First-principles data

At the rVV10 level, Sn2Ge2Se2TeS in Pm (2 + 2 superlattice) shows an electron band mass of 0.24 m_0.

According to DFT-PBE, 3R-AgScO₂ has an electron band mass of 0.58 m_0.